DFT results

Compound, Space group, System, Method, Remark, net magnetic moment μ [μ_B/atom], measured
brunogeierite (GeFe2O4), -, "uniaxial ε_[111] = +1.6%, ε_⊥ = 0", DFT (PBE), -, 1.14, -
TiWCo4, R-3m, -, DFT (r2SCAN), -, 1.02, -
bismuth ferrite (BiFeO3), R3m, pressurized to 12 GPa, DFT (r2SCAN), -, 0.72, "BiFeO3 (perovskite): saturation moment per atom 0.01 μB (in a saturating field, 5 K, weak ferromagnetism of canted antiferromagnet, epitaxial film, SQUID magnetometry)"
CaCoO2, P4/mmm, -, DFT (PBEsol), doubtful, 0.49, -
Tl4Fe3CoO8, P2, -, DFT (r2SCAN), -, 0.06, -
HfZrCrN3, P3m1, -, SCAN, not the ground state, 0.36, -
β-manganese pyrovanadate, -, "uniaxial ε_[100] = +3%, ε_⊥ = 0", DFT (PBE), -, 0.91, -
BaPbRu2O6, Imm2, -, PW91, -, 0.35, -